| crystal | system | method | result |
|---|---|---|---|
| Ti:HfO$_{2}$ in the non-polar Pbcn phase, 6.25% Ti on cation sites | epitaxially strained to the (001) plane of the polar phase at +2% biaxial strain, in its own lowest-energy orientation, single Hf$_{30}$Ti$_{2}$O$_{64}$ SQS | r2SCAN+rVV10 | mean Bader charge of Ti 2.38 e; mean Bader charge of Hf 2.75 e; mean Bader charge of O -1.36 e |
| Ti:Hf$_{0.5}$Zr$_{0.5}$O$_{2}$ in the antipolar Pbca phase, 12.5 cation% Ti | epitaxially strained to the (001) plane of the polar phase at 0% biaxial strain, in its own lowest-energy orientation, single Hf$_{14}$Zr$_{14}$Ti$_{4}$O$_{64}$ SQS | r2SCAN+rVV10 | mean Bader charge of Ti 2.36 e; mean Bader charge of Hf 2.73 e; mean Bader charge of Zr 2.69 e; mean Bader charge of O -1.33 e |